Simulation summary

Task: estimate the r2SCAN result for the 12 non-hydroxyl O atoms (those within 4 Å of the defect) at interstitial H (charge -1; as a hydroxyl; nearest metals Ga at 2.4 Å, In at 2.7 Å, Ga at 3.0 Å, Ga at 3.3 Å and Ga at 3.4 Å) in non-crystalline In–Ga–Zn oxide with [In]:[Ga]:[Zn] = 1:4:1 (remark: not checked against measurements; a learned potential made the glass; metals trap two of the electrons, and in HSE06 such forms are almost never as stable as charge +1; includes a lasting rearrangement of the glass; without the cell's charged background, about 0.2 eV higher per unit of positive charge).
Answer: mean initial-state O 1s binding-energy shift (relative to the same atoms without the defect) 0.29 eV

Q: What does r2SCAN give for the 22 non-hydroxyl O atoms (those within 4 Å of the defect) at an O vacancy holding two H (charge +2; as one H on metal and a hydroxyl; the missing O was bonded to 2 Ga and 1 Zn; nearest metals Zn at 1.7 Å, Ga at 1.8 Å, Ga at 3.1 Å, Ga at 3.3 Å and Ga at 3.3 Å) in amorphous Ga-Zn mixed oxide with a molar Ga-to-Zn ratio of 2:1 (remark: not checked against measurements; a learned potential made the glass; includes a lasting rearrangement of the glass; without the cell's charged background, about 0.2 eV higher per unit of positive charge)?
A: The mean initial-state O 1s binding-energy shift (relative to the same atoms without the defect) is 0.07 eV.

Q: What does r2SCAN give for the 12 O atoms (those within 4 Å of the defect) at an O vacancy (charge +2; the missing O was bonded to 4 In; nearest metals In at 2.2 Å, In at 2.2 Å, In at 2.4 Å, In at 2.4 Å and In at 3.0 Å) in amorphous In-Zn mixed oxide with a molar In-to-Zn ratio of 5:1 (remark: not checked against measurements; a learned potential made the glass; without the cell's charged background, about 0.2 eV higher per unit of positive charge)?
A: The mean initial-state O 1s binding-energy shift (relative to the same atoms without the defect) is 0.17 eV.

Q: What does r2SCAN give for the 13 O atoms (those within 4 Å of the defect) at an O vacancy (charge +2; the missing O was bonded to 3 In and 1 Zn; nearest metals In at 2.3 Å, Zn at 2.4 Å, In at 2.7 Å, In at 2.8 Å and In at 3.0 Å) in amorphous In-Zn mixed oxide with a molar In-to-Zn ratio of 2:1 (remark: not checked against measurements; a learned potential made the glass; includes a lasting rearrangement of the glass; without the cell's charged background, about 0.2 eV higher per unit of positive charge)?
A: The mean initial-state O 1s binding-energy shift (relative to the same atoms without the defect) is 0.41 eV.

Q: What does r2SCAN give for the 11 O atoms (those within 4 Å of the defect) at an O vacancy (charge 0; the missing O was bonded to 3 Ga; nearest metals Ga at 1.7 Å, Ga at 2.2 Å, Ga at 2.2 Å, Ga at 3.4 Å and Ga at 3.5 Å) in amorphous In-Ga oxide (In:Ga = 1:5) (remark: not checked against measurements; a learned potential made the glass; includes a lasting rearrangement of the glass)?
A: The mean initial-state O 1s binding-energy shift (relative to the same atoms without the defect) is 0.18 eV.

Q: What does r2SCAN give for the 108 O atoms in amorphous In-Ga mixed oxide with a molar In-to-Ga ratio of 2:1 (quenched structure 3, no defects) (remark: not checked against measurements; a learned potential made the glass)?
A: The mean initial-state O 1s binding-energy shift (of the 11 bonded to 1 In and 2 Ga, relative to the mean of all) is 0.03 eV.

Task: estimate the r2SCAN result for the 13 O atoms (those within 4 Å of the defect) at an O vacancy (charge +2; the missing O was bonded to 1 In and 2 Ga; nearest metals Ga at 1.9 Å, In at 2.0 Å, Ga at 2.2 Å, In at 2.9 Å and Ga at 3.6 Å) in non-crystalline In–Ga–Zn oxide with [In]:[Ga]:[Zn] = 2:3:1 (remark: not checked against measurements; a learned potential made the glass; includes a lasting rearrangement of the glass; without the cell's charged background, about 0.2 eV higher per unit of positive charge).
Answer: mean initial-state O 1s binding-energy shift (relative to the same atoms without the defect) 0.27 eV

Q: What does r2SCAN give for the 12 O atoms (those within 4 Å of the defect) at an O vacancy holding one H (charge +1; as H on metal; the missing O was bonded to 1 In, 1 Ga and 1 Zn; nearest metals Ga at 1.8 Å, Zn at 1.9 Å, In at 2.3 Å, Ga at 3.2 Å and Ga at 3.5 Å) in non-crystalline In–Ga–Zn oxide with [In]:[Ga]:[Zn] = 3:2:1 (remark: not checked against measurements; a learned potential made the glass; without the cell's charged background, about 0.2 eV higher per unit of positive charge)?
A: The mean initial-state O 1s binding-energy shift (relative to the same atoms without the defect) is 0.14 eV.